{"formula": "TaMo2N", "sg": "P4/nmm", "xc": "r2SCAN", "energy of formation [eV/atom]": -0.65}
{"formula": "La2O3", "sg": "Cmc21", "lab value": "La2O3 (A-type, P-3m1): formation enthalpy = -1793.7 kJ/mol (298 K)", "xc": "HSE06", "energy of formation [eV/atom]": -3.46}
{"formula": "Sb4As2Te3", "sg": "P-3m1", "xc": "r2SCAN+rVV10", "energy of formation [eV/atom]": -0.04}
{"formula": "ZnCuLuAs2", "sg": "P2/m", "xc": "r2SCAN", "energy of formation [eV/atom]": -0.74}
{"formula": "Zn17Cd3O20", "sg": "P-4", "xc": "HSE06", "energy of formation [eV/atom]": -1.44}
{"formula": "KRhTe2", "sg": "R-3m", "xc": "r2SCAN+rVV10", "energy of formation [eV/atom]": -0.73}
{"formula": "Hf2Cu3NaO6", "sg": "C2/m", "xc": "r2SCAN", "energy of formation [eV/atom]": -2.29}
{"formula": "TiZrMg2K4Si4", "sg": "P-42m", "xc": "r2SCAN", "energy of formation [eV/atom]": -0.20}
{"formula": "Al2Be2O5", "sg": "C2221", "xc": "r2SCAN", "energy of formation [eV/atom]": -3.03}
{"formula": "BaHo2PdO5", "sg": "P4/mbm", "xc": "r2SCAN", "energy of formation [eV/atom]": -3.00}
{"formula": "K2NaAgAl4S8", "sg": "P212121", "xc": "r2SCAN+rVV10", "energy of formation [eV/atom]": -1.32}
{"formula": "Be3Nb2N4", "sg": "P-3m1", "xc": "r2SCAN", "energy of formation [eV/atom]": -1.24}
{"formula": "MgLa2SiO6", "sg": "R-3", "xc": "HSE06", "energy of formation [eV/atom]": -3.27}
{"formula": "Al2Os", "sg": "Fddd", "xc": "HSEsol", "energy of formation [eV/atom]": -0.69}
{"formula": "BiLiS2", "sg": "Cmcm", "xc": "HSEsol", "energy of formation [eV/atom]": -0.78}
{"formula": "HgSi18C18", "sg": "P-3m1", "xc": "r2SCAN", "energy of formation [eV/atom]": -0.23}